optB88-vdW on rev-vdW-DF2 geometries predicts that an ordered monolayer of the alkyne C6H10 (R-C≡CH → RCC* + ½ H2, R = butyl) on bare Cu(111) surface (molecular coverage 3.64 nm⁻², 1 per periodic cell) (remark: this kind of calculation missed its lab check; such changes were mostly too negative; noisy by about 0.05 eV) has a work-function modification Δϕ due to the coating of -1.72 eV.
optB88-vdW on rev-vdW-DF2 geometries predicts that an ordered monolayer of the thiol C6H6S (R-SH → RS* + ½ H2, R = phenyl) on bare W(110) surface (molecular coverage 4.72 nm⁻², 2 per periodic cell) (remark: this kind of calculation missed its lab check; such changes were mostly too negative; noisy by about 0.05 eV) has a work-function modification Δϕ due to the coating of -1.97 eV.